Sn migration by the vacancy mechanism in HfB2 in P6/mmm (on Hf's site, paired with a vacancy of Hf) was studied in optB86b-vdW on r²SCAN geometries (remark: the same calculation in r2SCAN missed its lab check; may not be converged with the cell's size; an upper bound), where its activation energy of diffusion at a fixed vacancy concentration equals 5.00 eV.
Sb diffusion via vacancies in Co1 Si2 in Fm-3m (on the Si sublattice, in a pair with one Si vacancy) was studied in RPBE on r²SCAN geometries (remark: the same calculation in r2SCAN missed its lab check; an upper bound), where its activation energy of diffusion at a fixed vacancy concentration equals 1.24 eV.